Computed values

[r²SCAN] C4H7I2NTe2 (space group Cc): hole effective mass m_h* harmonically averaged over directions = 3.046 m_0, Hill shear modulus = 4.16 GPa, Hill Young's modulus E_H = 10.63 GPa, Poisson's ratio (Hill) = 0.278, longitudinal sound velocity v_l (polycrystalline) = 1.994 km s⁻¹
[r²SCAN] Cs2NaFeBr6 (space group Fm-3m) (remark: not the ground state; doubtful): CBM effective mass = 2.99 m_0
[r²SCAN] GaIn3N4 (space group Imm2): ρ = 6.973 g/cm³, ⟨d_NN⟩ = 2.069 Å, lattice parameter along the a axis = 3.635 Å, length of lattice vector b = 9.690 Å, length of lattice vector c = 6.359 Å, average distance from the In site to its 5 nearest neighbors = 2.252 Å
[WC] Fe2 Ni9 Pb1 (space group P4/mmm): total magnetic moment per atom = 0.9 μB per atom
[optB88-vdW] C12H12S4 (space group P21/c), at 3 GPa: CBM effective mass = 6.65 m_0
[GW (G0W0 from PBEsol)] Au1 Cl3 (space group P21/c), at 2 GPa: calculated E_g = 2.5 eV
[r²SCAN] Al4 Au4 Ni3 Pd1 Pt4 (space group I4mm), in the Pt4Ni3PdAu4Ga4 lattice: mean density of states in a window of roughly ±0.4 eV centred on E_F = 0.342 states/eV per atom
[GGA-PBEsol] ordered Hf0.25Zr0.75CoPtIn (space group P-43m) (remark: without LO-TO splitting): ω_max(Γ) = 206 cm^-1
[EV93] scheelite CaWO4, under +6.75% shear between [110] and [001]: median energy of optical excitations = 8.451 eV
[HSE] Au3 Na1 Te4 Ti1 (space group P-43m): calculated E_g = 1.4 eV
[EAM (force field)] Mo4 Ta1 W5 (space group P4/mmm): Hill shear modulus = 130.7 GPa, Hill Young's modulus E_H = 339.9 GPa, elastic constant C11 = 458.4 GPa, elastic constant C12 = 196.8 GPa, elastic constant C13 = 196.7 GPa, elastic constant C33 = 458.1 GPa
[HSE] Ca5 Li3 Pt3 Sr1 (space group Cm), at 0.5 GPa: calculated E_g = 0.0 eV
[GGA-PBEsol] Li3VS3Te (space group R3m): hole effective mass m_h* harmonically averaged over directions = 1.530 m_0, Hill shear modulus = 4.81 GPa, Hill Young's modulus E_H = 12.65 GPa, elastic constant C11 = 20.07 GPa, elastic constant C12 = 7.48 GPa
[PET-OMat-S (machine-learned potential)] Hf1 S6 Sn2, ultrathin sheet, biaxial strain ε_∥ = +2.4%: strain energy E_s = 11.00 meV/atom, average in-plane stress (tensile positive) = 1.775 N/m
[HISS] Al5 Cu4 Rh1 (space group C2/m): volume = 14 A^3/atom
[HSE] Ba1 Ca1 Hg1 P2 (space group Cmc21): calculated E_g = 1.2 eV